Calculated properties

orthorhombic PtAu₃Zn₈ (Fmmm, No. 69)
functional: r2SCAN
calculated band gap with spin-orbit coupling: 0.00 eV